aluminum nitride (AlN), (10-10) surface
functional: G0W0@r2SCAN, with the vacuum from r2SCAN
IP (G0W0): 7.48 eV
G0W0 electron affinity: 1.11 eV
experimental value: AlN (P63mc): ionisation energy = 9.5 eV (air-exposed epitaxial film, unchanged after sputter and anneal, synchrotron ARUPS), electron affinity = 1.9 eV